rhombohedral CuTa [R-3m, No. 166], (11-20) slab, 7.0 Å film
functional: WC
E_vac − EF: 3.42 eV

4H-silicon carbide [P63mc, No. 186], B dopant on a Si site (B(Si)) (site 2 of 2), 1 in 16
functional: DFT-PBE
unit-cell parameter a: 3.070 Å
cell length c: 10.08 Å
average distance from the impurity site to the 4 nearest atoms: 1.765 Å
relative change in volume per atom: -2.035 %

In6P3AsSb2 [P3m1], neutral Sb vacancy (site 2 of 2), 36-atom cell
functional: DFT-PBE
remark: doubtful: the moment doesn't fit the electron count, so bands are partly filled on this k-mesh
computed energy of the lowest unoccupied state relative to the highest occupied state: 0.000 eV

orthorhombic WIrO5 [Amm2, No. 38], neutral O vacancy (V(O)) (next to 2 Ir and 1 W), 28-atom cell
functional: DFT-r2SCAN
electronic density of states near the Fermi level (within about 0.4 eV): 0.298 states/eV per atom

tetragonal NiPtSi2 [P4mm, No. 99], (110) slab, 9.2 Å film
functional: vdW-DF2
remark: doubtful: it includes the strain energy of another functional's geometry
surface energy: 0.25 J m-2

orthorhombic tantalum trialuminide [Cmmm, No. 65], W dopant on a Ta site (W(Ta)), 1 in 9
functional: DFT-r2SCAN
unit-cell parameter a: 5.446 Å
b: 8.308 Å
cell length c: 2.837 Å
average distance from the impurity site to the 12 nearest atoms: 2.811 Å
relative change in volume per atom: -0.678 %

B11 AgZr, (110) slab, 9.7 Å film
functional: PET-MAD-S 1.6 (machine-learned potential)
surface energy: 1.67 J m-2

TaWN2 [Pmc21]
functional: DFT-PBE
computed bandgap energy: 0.00 eV

antifluorite magnesium stannide, (111) slab, 15.7 Å film
functional: DFT (LDA)
electron affinity χ: 3.44 eV

tetragonal silver iodide [P4/nmm, No. 129], ultrathin sheet, 1 layer
functional: PBE+D4
electron affinity χ: 3.55 eV

orthorhombic ordered InP0.5As0.5 [Pmm2, No. 25], neutral P vacancy (V(P)) (site 3 of 3), 24-atom cell, from the pure elements
functional: DFT-PBE
defect formation enthalpy ΔHf: 2.07 eV

orthorhombic AgRbB2F8 [Amm2, No. 38]
functional: DFT-r2SCAN
atomic volume: 15.7 Å³ per atom

orthorhombic strontium hafnate [Pnma, No. 62]
functional: DFT-PBE
remark: doubtful: it includes the strain energy of another functional's geometry
ΔHf: -3.44 eV atom⁻¹
measured: formation enthalpy = -426.26 kcal/mol (298 K)

hexagonal ordered W0.25Mo0.75S2 [P-6m2, No. 187], As dopant on a S site (As(S)) (site 4 of 4), 1 in 24
functional: DFT-r2SCAN
remark: doubtful: it includes the strain energy of another functional's geometry
substitution energy E_sub: 2.17 eV

Ta2WPtSiGe3 [Pm]
functional: PET-OMat-S (machine-learned potential)
B0: 164 GPa

tetragonal Al2NiRu [P4/mmm, No. 123], (110) slab, 10.5 Å film
functional: DFT-PBEsol
E_vac − EF: 4.88 eV